stannite Cu2HgSnSe4 [No. 121], +2.4% biaxial strain in (001), no Poisson relaxation / r2SCAN / mean distance to the nearest neighbour: 2.517 Å / shortest distance from Hg to its first shell of neighbours: 2.735 Å / longest distance from Hg to its first shell of neighbours: 2.735 Å
rhombohedral Ba6Pt5O15 [No. 155], fixed Ba6Ni5O15 cell / r2SCAN / mean distance to the nearest neighbour: 2.101 Å / mean distance from the Pt site to its 6 nearest neighbours: 2.059 Å
tetragonal RuCuAl3 [No. 107], applied [110]–[001] shear of +6.75% / r2SCAN / mean distance to the nearest neighbour: 2.487 Å / shortest distance from Ru to its first shell of neighbours: 2.497 Å / longest distance from Ru to its first shell of neighbours: 3.124 Å
tetragonal Ca3Mo2O7 [No. 139], fixed Ca3Mn2O7 cell / r2SCAN / mean distance to the nearest neighbour: 1.990 Å / mean distance from the Mo site to its 6 nearest neighbours: 1.891 Å
monoclinic LiAu5 [No. 10], fixed CuAu5 cell / PBEsol / mean distance to the nearest neighbour: 2.809 Å / mean distance from the Li site to its 12 nearest neighbours: 2.829 Å
Ir5CoAl4 [P4/mmm], +1% biaxial strain in the (001) plane, other dimensions held / PBEsol / mean distance to the nearest neighbour: 2.578 Å / shortest distance from Al to its first shell of neighbours: 2.558 Å / longest distance from Al to its first shell of neighbours: 3.043 Å
MnFe8Ni3 [Pmmm], on the lattice of MnFe8Pd3 / PBEsol / mean distance to the nearest neighbour: 2.519 Å / mean distance from the Ni site to its 14 nearest neighbours: 2.704 Å
rhombohedral CrRuIrGa [No. 160], ε = +2% along [1-100], all other strain components zero / r2SCAN / mean distance to the nearest neighbour: 2.592 Å / shortest distance from Ru to its first shell of neighbours: 2.592 Å / longest distance from Ru to its first shell of neighbours: 2.647 Å